DFT results

La2PdGa10 (space group I4/mmm, no. 139) / DFT-r2SCAN / volume 20 Å3/atom
La4PdPS2 (space group P2/m, no. 10) / HISS / volume 27 Å3/atom